Simulation summary

Compound  Space group  Case  Theory  Remark  Result
cubic triniobium tin  -  Ag_{Sn}, 1-in-8 replacement  PBEsol  -  substitution energy 1.85 eV
V2IrCoSi2  Pm  neutral V vacancy (site 4 of 8), 48-atom cell  r2SCAN+rVV10  -  net spin moment of the cell 1 μB; largest spin moment on one atom 0.636 μB
GaIr₃Y₂Si₄  P-4m2, No. 115  V_{Si}⁰ (site 3 of 3), 30-atom simulation cell  HSE12s  doubtful: the average over energy may be far from the value at the Fermi level itself, and can even change the other way  density of states within about 0.4 eV of the Fermi level 0.406 states/eV per atom
IrCo₂Fe₁₃  P4/mmm, No. 123  -  HSE06  -  density of states within about 0.4 eV of the Fermi level 0.404 states/eV per atom; spin polarisation near the Fermi level -46.64 %; largest spin moment on one atom 3.159 μB; energy of mixing from Fe13Ir3 and Fe13Co3 in the P4/mmm structure 2.291 meV/atom
Ba₂SeTe  R-3m, No. 166  Sb_{Te}, 1-in-7 replacement  r2SCAN  -  net spin moment of the cell 1 μB
SnSc₆MgN₈  P-42m, No. 111  Bi_{Sn}, 1-in-4 replacement  PET-OMat-S (machine-learned potential)  -  substitution energy 2.24 eV
CrTiSiN  R3m  -  HSE06  doubtful: it includes the strain energy of another functional's geometry  energy of formation -0.66 eV/atom
Ga₂Mn₂Se₅  -  Si_{Ga} in a sheet, 12.5% Si doping  PBEsol  not the ground state  density of states within about 0.4 eV of the Fermi level 0.362 states/eV per atom; spin polarisation near the Fermi level -12.65 %; net spin moment of the cell 36.31 μB; largest spin moment on one atom 4.117 μB
PbHfSr₂O₆  P2₁/c, No. 14  (010) surface, 8.8 Å thick film  TASK  -  theoretical band gap 2.56 eV
Al₈Rh  I4/mmm, No. 139  -  rev-vdW-DF2  -  density of states within about 0.2 eV of the Fermi level 0.477 states/eV per atom
BiBaLi₄Sb  P2/m, No. 10  -  PBEsol  -  volume 24.6 Å³/atom
GaTl₂LiF₆  P-3m1, No. 164  V_{Tl}⁰, 30-atom simulation cell  evGW@r2SCAN  doubtful  theoretical widest gap near the Fermi level 4.237 eV
HfPtS3Se  Pm  sheet, 1 layer  MS-PBEl  -  mean electron mass 0.39 m_e
Sr₂TeH₂  I4/mmm, No. 139  (100) surface, 12.3 Å thick film  PBEsol+D3  -  electron affinity 1.98 eV
layered hexagonal MoMgN₂  -  Cd_{Mg}, 1-in-8 replacement  r2SCAN+rVV10  doubtful: it includes the strain energy of another functional's geometry  substitution energy 4.41 eV
VWTa₂S₈  P-6m2, No. 187  Nb_{Ta}, 1-in-6 replacement  HSE06+D3(BJ)  doubtful: it includes the strain energy of another functional's geometry  substitution energy 0.02 eV
CaPd2Au4  I4/mmm  Cd substituting for Au, 1 in 16  r2SCAN  -  lattice constant a 6.939 Å; lattice constant c 5.410 Å; mean distance from the doped site to its 9 nearest neighbours 2.856 Å; change in volume per atom 0.469 %
TcCs₂Br₄I₂  I4/mmm, No. 139  (101) surface, 12.4 Å thick film  r2SCAN  -  work function 5.22 eV
NiMg₂O₃  P-3m1, No. 164  (11-20) surface, 8.9 Å thick film  HISS  -  largest spin moment on one atom 1.757 μB
Hg₂CdS₂Se  Cmc2₁, No. 36  (010) surface, 7.3 Å thick film  N12-SX  -  theoretical band gap 1.80 eV
Sc2Pd3Al  P-3m1  -  HSE12s  -  density of states within about 0.4 eV of the Fermi level 0.434 states/eV per atom
barium copper sulfur fluoride  -  (100) film, t ≈ 8 Å, outermost F atoms replaced with Cl  N12-SX  -  electron affinity 2.41 eV
La₂CaP  -  (11-20) film, with a thickness of about 8 Å, orientation given in the ordered crystal's own axes  LDA  -  work function 2.84 eV
cesium copper tribromide  I4/mmm, No. 139  V_{Br}⁰ (site 2 of 2), 30-atom simulation cell  LDA  -  net spin moment of the cell 1 μB; largest spin moment on one atom 0.286 μB